compound  symmetry  case  method  remark  result
monoclinic GeN8Sn5  Pm  -  DFT (PBE)  -  d_min(Ge–first shell) 1.861 angstrom; maximum distance from Ge to its first-shell neighbors 1.968 angstrom
Co2Ni2GeSi3  Pm  -  DFT (PBE)  -  d_min(Ge–first shell) 2.352 angstrom; maximum distance from Ge to its first-shell neighbors 2.639 angstrom
monoclinic Ge4O12TiZr  C2  applied [001]–[010] shear of +2.4%  DFT (PBE)  doubtful  d_min(Ge–first shell) 1.761 angstrom
GeSSe  -  atomically thin sheet, in-plane strain: -3%, biaxial  DFT (PBE)  -  d_min(Ge–first shell) 2.420 angstrom